Computed values

intermetallic HfTa2W4 (P6_3/mmc) by DFT-r2SCAN -> E_form 0.24 eV atom⁻¹